DFT results

When BaSrMnWO6 (F-43m) is calculated with r2SCAN+U, the separation of the two highest valence bands in the VBM spin channel is 0.00 eV.
We ran r2SCAN+rVV10 on Fr2CoSe2 (Ibam) and found that its separation of the two highest valence bands in the VBM spin channel is 0.00 eV.